First-principles data

Formula; Symmetry; Case; Functional; Remark; Transition level above valence band (+1/0) [eV]; Transition level below conduction band (+1/0) [eV]
4H-SiC; P63mc; F on C's site next to a vacancy of C, on the quasi-cubic site of C and the quasi-cubic site of C, net spin 0 μB at charge +1 and 1 μB at charge 0, in a metastable form at charge +1; r²SCAN; this method missed its lab check; 1.56; 1.05